Simulation summary

Within HSE06+D3, ZrTeSe4 (#12) (+3% biaxial strain in the (100) plane) is found to have a cell volume per atom of 28.2 Å³/atom.